* barium cobalt platinum nitride (Ba2CoPtN) (P4/mmm): PBEsol (remark: not the ground state; doubtful) bulk modulus K 77 GPa
* WPt7 (Fm-3m): PET-OMat-S (machine-learned potential) bulk modulus K 250 GPa
* Ba2UCoO6 (Fm-3m): PBEsol bulk modulus K 130 GPa
* intermetallic Sc2Co2Al (Immm): r2SCAN bulk modulus K 123 GPa
* strontium bismuth iodide (Sr2BiI) (R-3m): PBEsol bulk modulus K 23 GPa
* Bi3SbSeTe5 (R3m): PET-OMat-S+D3(BJ) (machine-learned potential) bulk modulus K 34 GPa
* Ti2O (P42/mnm), on the lattice of Zr2O: PBEsol bulk modulus K 34 GPa
* Mg6SnSiNF (F-43m): PBEsol bulk modulus K 67 GPa
* Yb3Ag2HgGe3 (Imm2): SevenNet-l3i5 (machine-learned potential) bulk modulus K 57 GPa
* GaAl4PAs4 (R3m): MACE-MPA-0 (machine-learned potential) bulk modulus K 83 GPa
* intermetallic Mo3Pd (Pm-3n): SevenNet-0 (machine-learned potential) bulk modulus K 257 GPa
* TiCo2PdSi4 (Pm): SevenNet-0 (machine-learned potential) bulk modulus K 161 GPa
* cobalt magnesium silicide (Co2MgSi) (Fm-3m): PET-OMat-S (machine-learned potential) bulk modulus K 163 GPa
* intermetallic PtCo3Ga4 (R3): SevenNet-l3i5 (machine-learned potential) bulk modulus K 153 GPa
* intermetallic NbRh2 (I4/mmm): r2SCAN bulk modulus K 236 GPa
* Ta5W4Mo (P4/mmm): PBEsol bulk modulus K 261 GPa
* intermetallic ZrCo4Al5 (P4/mmm): MACE-MPA-0 (machine-learned potential) bulk modulus K 164 GPa
* SrCdS2O8 (R-3), using the SrMgS2O8 cell parameters: PBEsol bulk modulus K 89 GPa
* intermetallic Pd7Cu (Fm-3m): PBEsol bulk modulus K 199 GPa
* vanadium gallium oxide (VGa2O4) (Imma): CHGNet 0.3.0 (machine-learned potential) bulk modulus K 142 GPa
* hafnium titanium bismuth arsenide (Hf3TiBi2As2) (P-3m1), P-3m1 ordering, 50% unlike pairs: PET-MAD-S 1.6 (machine-learned potential) bulk modulus K 104 GPa
* HgZnSSe (P2/m): PBEsol bulk modulus K 82 GPa
* intermetallic TaW7 (I4/mmm): GFN1-xTB (tight binding) bulk modulus K 323 GPa
* intermetallic V2PdAu (P4/mmm), using the V2PdCu cell parameters: PET-OMat-S (machine-learned potential) bulk modulus K 308 GPa
* intermetallic Zr2Au2Al3Ga (Fmmm): PET-MAD-S 1.6 (machine-learned potential) bulk modulus K 110 GPa
* LiScTaCoCu2Al3 (Pm): PBEsol bulk modulus K 110 GPa
* lanthanum ruthenium cobalt silicide (LaRuCoSi2) (I-4m2): r2SCAN bulk modulus K 124 GPa
* intermetallic Sc4HfTaCo6 (I4/mmm): SevenNet-0 (machine-learned potential) bulk modulus K 130 GPa
* La2GeBr2 (P-3m1), using the La2SiBr2 cell parameters: vdW-DF-C09 bulk modulus K 33 GPa
* Cr3Te2Se2 (C2/m): PBEsol bulk modulus K 50 GPa
* intermetallic CrFe5Al4 (P4/mmm): MACE-MPA-0 (machine-learned potential) bulk modulus K 141 GPa
* Zn2Cd3Hg3Se2Te6 (P1): MACE-MPA-0 (machine-learned potential) bulk modulus K 37 GPa